According to r²SCAN+rVV10, La3PSe2 (space group #15) has a barycentre of the filled part of the Se 4p band referenced to the Fermi energy of -4.30 eV. At the r²SCAN+rVV10 level, CuGe2Se4 (space group #111) shows a barycentre of the filled part of the Se 4p band referenced to the Fermi energy of -4.08 eV.